{"compound": "Zr2TiCu", "space_group": "P4/mmm", "method": "r2SCAN", "cell parameter a [Å]": 3.098, "c [Å]": 7.804, "D_calc [g/cm³]": 6.515, "nearest-neighbor distance averaged over all atoms [Å]": 2.893, "min. internuclear distance [Å]": 2.851}